## MnFe2Pt8 in C2/m, monoclinic, (0 0 1) face, 11.8 Å film
r²SCAN+rVV10 results
average DOS within approximately ±0.2 eV of the Fermi level: 0.677 states/eV per atom
near-E_F spin polarization: -23.17 %
highest spin magnetic moment among all atomic sites: 4.105 μB